Calculated properties

When LaPtAgAl2 (space group P4/nmm) is calculated with r2SCAN, the electrons per atom (filled shells, Ag 4d) is 9.7, the band centre from the Fermi level (filled shells, Ag 4d) is -5.26 eV, the electrons per atom (filled shells, Al 3p) is 2.2 and the band centre from the Fermi level (filled shells, Al 3p) is -2.69 eV.
We ran r2SCAN on SrIn$_{2}$(P$_{2}$O$_{7}$)$_{2}$ (space group C2/c) and found that its electrons per atom (filled shells, O 2p) is 5.0 and its band centre from the valence band top (filled shells, O 2p) is -2.73 eV.
When Rb$_{2}$H$_{7}$P$_{3}$O$_{9}$ (space group P-1) is calculated with r2SCAN, the electrons per atom (filled shells, Rb 4p) is 6.0, the band centre from the valence band top (filled shells, Rb 4p) is -7.66 eV, the electrons per atom (filled shells, H 1s) is 0.7, the band centre from the valence band top (filled shells, H 1s) is -4.51 eV, the electrons per atom (filled shells, P 3p) is 1.5 and the band centre from the valence band top (filled shells, P 3p) is -4.79 eV.
When RbTlSiSe$_{2}$S (space group C2/m) is calculated with r²SCAN+rVV10, the electrons per atom (filled shells, Rb 4p) is 6.0, the band centre from the valence band top (filled shells, Rb 4p) is -10.51 eV, the electrons per atom (filled shells, Tl 6s) is 1.9, the band centre from the valence band top (filled shells, Tl 6s) is -4.04 eV, the electrons per atom (filled shells, Tl 6p) is 1.0 and the electrons per atom (filled shells, Si 3p) is 2.2.
We ran r2SCAN on YSc$_{4}$Ga$_{5}$ (space group P4/mmm) and found that its electrons per atom (filled shells, Y 4d) is 2.2, its band centre from the Fermi level (filled shells, Y 4d) is -2.32 eV, its electrons per atom (filled shells, Sc 3d) is 1.9, its band centre from the Fermi level (filled shells, Sc 3d) is -2.03 eV, its electrons per atom (filled shells, Ga 4s) is 1.2 and its band centre from the Fermi level (filled shells, Ga 4s) is -6.75 eV.
When Sr$_{2}$BiVO$_{6}$ (space group Cmc2$_{1}$) is calculated with r2SCAN, the electrons per atom (filled shells, O 2p) is 5.0 and the band centre from the valence band top (filled shells, O 2p) is -2.35 eV.
We ran r2SCAN on Y$_{2}$Ga$_{3}$Al (space group Fmmm) and found that its electrons per atom (filled shells, Al 3p) is 2.3 and its band centre from the Fermi level (filled shells, Al 3p) is -2.78 eV.
We ran r2SCAN on Ba$_{2}$Pd$_{4}$Zn$_{3}$Sn (space group P-4m2) and found that its electrons per atom (filled shells, Sn 5s) is 1.6, its band centre from the Fermi level (filled shells, Sn 5s) is -7.33 eV, its electrons per atom (filled shells, Sn 5p) is 3.1 and its band centre from the Fermi level (filled shells, Sn 5p) is -2.82 eV.
We ran r2SCAN on YbPdAuSi2 (space group I-4m2) and found that its electrons per atom (filled shells, Yb 5d) is 2.0, its band centre from the Fermi level (filled shells, Yb 5d) is -3.96 eV, its electrons per atom (filled shells, Yb 4f) is 13.7, its band centre from the Fermi level (filled shells, Yb 4f) is -0.33 eV, its electrons per atom (filled shells, Pd 4d) is 9.3 and its band centre from the Fermi level (filled shells, Pd 4d) is -3.65 eV.
We ran r²SCAN+U on Ac$_{2}$CuRuO$_{6}$ (space group I4/m) and found that its electrons per atom (filled shells, Cu 3d) is 9.3, its band centre from the Fermi level (filled shells, Cu 3d) is -4.40 eV, its electrons per atom (filled shells, Ac 6d) is 1.0, its band centre from the Fermi level (filled shells, Ac 6d) is -4.80 eV, its electrons per atom (filled shells, Ac 5f) is 0.4 and its band centre from the Fermi level (filled shells, Ac 5f) is -4.36 eV.
When RbTiIBr$_{4}$ (space group C2/m) is calculated with r²SCAN+rVV10, the electrons per atom (filled shells, Rb 4p) is 6.0, the band centre from the valence band top (filled shells, Rb 4p) is -9.77 eV, the electrons per atom (filled shells, Ti 3d) is 2.5, the band centre from the valence band top (filled shells, Ti 3d) is -2.58 eV, the electrons per atom (filled shells, I 5p) is 5.4 and the band centre from the valence band top (filled shells, I 5p) is -0.84 eV.
When Hf$_{3}$PdSb$_{7}$ (space group Pnma) is calculated with r2SCAN, the electrons per atom (filled shells, Sb 5p) is 3.4 and the band centre from the Fermi level (filled shells, Sb 5p) is -3.30 eV.
When Gd$_{3}$ReO$_{7}$ (space group Cmcm) is calculated with r2SCAN, the electrons per atom (filled shells, Gd 5d) is 1.1, the band centre from the valence band top (filled shells, Gd 5d) is -4.58 eV, the electrons per atom (filled shells, Gd 4f) is 7.1, the band centre from the valence band top (filled shells, Gd 4f) is -4.30 eV, the electrons per atom (filled shells, Re 5d) is 4.3 and the band centre from the valence band top (filled shells, Re 5d) is -4.81 eV.
When Sc3Rh2PtGa3 (space group P-62m) is calculated with r2SCAN, the electrons per atom (filled shells, Ga 4s) is 1.2, the band centre from the Fermi level (filled shells, Ga 4s) is -6.78 eV, the electrons per atom (filled shells, Ga 4p) is 2.3 and the band centre from the Fermi level (filled shells, Ga 4p) is -3.06 eV.
We ran r2SCAN on La$_{3}$Cu$_{2}$Si$_{4}$ (space group C2/m) and found that its electrons per atom (filled shells, La 5d) is 2.3, its band centre from the Fermi level (filled shells, La 5d) is -2.39 eV, its electrons per atom (filled shells, La 4f) is 0.2, its band centre from the Fermi level (filled shells, La 4f) is -1.67 eV, its electrons per atom (filled shells, Cu 3d) is 9.6 and its band centre from the Fermi level (filled shells, Cu 3d) is -3.61 eV.
When C13H16O4 (space group P-1) is calculated with r²SCAN+rVV10, the electrons per atom (filled shells, C 2p) is 2.7, the band centre from the valence band top (filled shells, C 2p) is -5.32 eV, the electrons per atom (filled shells, H 1s) is 0.6, the band centre from the valence band top (filled shells, H 1s) is -5.65 eV, the electrons per atom (filled shells, O 2p) is 4.4 and the band centre from the valence band top (filled shells, O 2p) is -4.90 eV.
When C$_{18}$H$_{28}$Br$_{2}$O$_{2}$ (space group P-1) is calculated with r²SCAN+rVV10, the electrons per atom (filled shells, Br 4p) is 5.0 and the band centre from the valence band top (filled shells, Br 4p) is -2.91 eV.
When La$_{2}$Pd$_{8}$As (space group Amm2) is calculated with r2SCAN, the electrons per atom (filled shells, As 4s) is 1.5, the band centre from the Fermi level (filled shells, As 4s) is -12.22 eV, the electrons per atom (filled shells, As 4p) is 3.5 and the band centre from the Fermi level (filled shells, As 4p) is -4.37 eV.
When Cs$_{2}$RbTlO$_{3}$ (space group C2/m) is calculated with r²SCAN+rVV10, the electrons per atom (filled shells, Cs 5p) is 5.9, the band centre from the valence band top (filled shells, Cs 5p) is -7.64 eV, the electrons per atom (filled shells, Rb 4p) is 5.9, the band centre from the valence band top (filled shells, Rb 4p) is -10.15 eV, the electrons per atom (filled shells, Tl 6s) is 1.0 and the band centre from the valence band top (filled shells, Tl 6s) is -4.58 eV.
We ran r²SCAN+U on BaSr$_{7}$CoFe$_{7}$O$_{24}$ (space group R3m) and found that its electrons per atom (filled shells, O 2p) is 5.1 and its band centre from the Fermi level (filled shells, O 2p) is -2.53 eV.
We ran r2SCAN on Ru$_{2}$CrGe (space group P4/mmm) and found that its electrons per atom (filled shells, Ge 4p) is 2.7 and its band centre from the Fermi level (filled shells, Ge 4p) is -4.61 eV.
When Zn$_{9}$Mn$_{3}$(PO$_{4}$)$_{8}$ (space group P-1) is calculated with r²SCAN+U, the electrons per atom (filled shells, Zn 3d) is 9.9, the band centre from the valence band top (filled shells, Zn 3d) is -5.21 eV, the electrons per atom (filled shells, Mn 3d) is 5.2, the band centre from the valence band top (filled shells, Mn 3d) is -2.01 eV, the electrons per atom (filled shells, P 3p) is 1.0 and the band centre from the valence band top (filled shells, P 3p) is -6.33 eV.
When LaY$_{2}$Ga$_{4}$ (space group Immm) is calculated with r2SCAN, the electrons per atom (filled shells, Ga 4s) is 1.0, the band centre from the Fermi level (filled shells, Ga 4s) is -6.39 eV, the electrons per atom (filled shells, Ga 4p) is 2.4 and the band centre from the Fermi level (filled shells, Ga 4p) is -2.06 eV.
We ran r2SCAN on U$_{2}$N$_{2}$Se (space group P-3m1) and found that its electrons per atom (filled shells, Se 4p) is 4.3 and its band centre from the Fermi level (filled shells, Se 4p) is -3.48 eV.